{"compound": "Na4LiBiO5", "space_group": "C2/m", "method": "r²SCAN", "hole eff. mass (c direction) [m0]": 0.72, "effective mass of holes normal to the (100) plane [m0]": 29, "m*_h,b [m0]": 47}
{"compound": "BiSbOS2", "space_group": "P4/nmm", "method": "r2SCAN+rVV10", "hole effective mass in the ab plane [m0]": 0.043, "hole eff. mass (c direction) [m0]": 4.7}